Task: estimate the DFT (r2SCAN) result for the (100) CaPd₂Ge₂ surface [I4/mmm, No. 139] (6.5 Å thick film) (remark: doubtful: it includes the strain energy of another functional's geometry).
Answer: surface energy 1.08 J/m²

Q: What does DFT (r2SCAN) give for the (112̄0) MgHgSeTe surface [R3m, No. 160] (8.9 Å thick film)?
A: The surface energy is 0.26 J/m².

Task: estimate the SevenNet-l3i5 (machine-learned potential) result for the (112̄0) W₂Ag surface [P3̄m1, No. 164] (11.6 Å thick film).
Answer: surface energy 2.84 J/m²

Q: What does PBE+D3 give for the (112̄0) CdHgSSe surface [R3m, No. 160] (8.6 Å thick film) (remark: doubtful: it includes the strain energy of another functional's geometry)?
A: The surface energy is 0.39 J/m².

Task: estimate the DFT (PBEsol) result for the (010) BaSr surface [Cmmm, No. 65] (10.1 Å thick film).
Answer: surface energy 0.39 J/m²

Q: What does WC give for the (110) surface of B2 NiAl [Pm-3m] (16.2 Å film) (remark: doubtful: it includes the strain energy of another functional's geometry)?
A: The surface energy is 1.77 J/m².

Task: estimate the DFT (PBE) result for the (11-20) surface of Pb4SnS5 [R-3m] (6.3 Å film).
Answer: surface energy 0.47 J/m²

Q: What does DFT-LDA give for the (100) surface of ZrO2 [Pca21] (10.5 Å film) (remark: doubtful: it includes the strain energy of another functional's geometry)?
A: The surface energy is 1.68 J/m².
As measured, ZrO2 (phase not stated) has a mean surface energy of 0.6 J/m².

Q: What does DFT-LDA give for the (110) Sc₂InN₃ surface [I4/mmm, No. 139] (9.1 Å thick film) (remark: doubtful: it includes the strain energy of another functional's geometry)?
A: The surface energy is 1.28 J/m².

Task: estimate the PET-OMAD-S (machine-learned potential) result for the (100) ZrLi surface [P4/nmm, No. 129] (7.5 Å thick film).
Answer: surface energy 1.19 J/m²

Q: What does MEAM (force field) give for the (001) MnFe₂Co₂ surface [C2/m, No. 12] (4.4 Å thick film)?
A: The surface energy is 2.15 J/m².

Task: estimate the WC result for the (112̄0) Ba₂ScTaS₆ surface [R3̄, No. 148] (10.6 Å thick film) (remark: doubtful: it includes the strain energy of another functional's geometry).
Answer: surface energy 0.57 J/m²

Q: What does PET-OMAD-S (machine-learned potential) give for the (010) surface of Ga [Cmce] (15.5 Å film)?
A: The surface energy is 0.85 J/m².
Measurements on Ga (Cmce) find a mean surface energy of 0.77 J/m² (293 K).

Task: estimate the optB88-vdW result for the (100) Lu₂Pd₂In surface [P4/mbm, No. 127] (3.8 Å thick film) (remark: doubtful: it includes the strain energy of another functional's geometry).
Answer: surface energy 1.49 J/m²

Task: estimate the MACE-MPA-0 (machine-learned potential) result for the (110) InAlN₂ surface [I4̄2d, No. 122] (4.9 Å thick film).
Answer: surface energy 1.77 J/m²

Q: What does MACE-MPA-0 (machine-learned potential) give for the (001) rock-salt lanthanum arsenide surface [Fm3̄m, No. 225] (9.2 Å thick film)?
A: The surface energy is 0.59 J/m².

Q: What does rev-vdW-DF2 give for the (001) ScZr₂C₃ surface [I4/mmm, No. 139] (13.8 Å thick film) (remark: doubtful: it includes the strain energy of another functional's geometry)?
A: The surface energy is 1.93 J/m².

Task: estimate the DFT (PBEsol) result for the (0001) HgSn₃ surface [P6₃/mmc, No. 194] (8.2 Å thick film).
Answer: surface energy 0.40 J/m²

Q: What does PET-OMAD-S (machine-learned potential) give for the (010) B33 HfNi surface (9.7 Å thick film)?
A: The surface energy is 1.61 J/m².

Q: What does DFT (PBE) give for the (001) η-AuSn₄ surface [Ccce, No. 68] (13.1 Å thick film)?
A: The surface energy is 0.45 J/m².

Q: What does DFT (PBEsol) give for the (100) surface of InPb4Te5 [I4/mmm] (6.8 Å film)?
A: The surface energy is 0.45 J/m².

Q: What does PET-OMAD-S (machine-learned potential) give for the (112̄0) hexagonal cadmium sulfide surface (6.2 Å thick film)?
A: The surface energy is 0.41 J/m².

Q: What does PET-MAD-S 1.6 (machine-learned potential) give for the (112̄0) TaVN₂ surface [P6̄m2, No. 187] (8.6 Å thick film)?
A: The surface energy is 3.34 J/m².

Task: estimate the PET-OMat-S (machine-learned potential) result for the (11-20) surface of AgGaSeTe [P3m1] (3.8 Å film).
Answer: surface energy -0.22 J/m²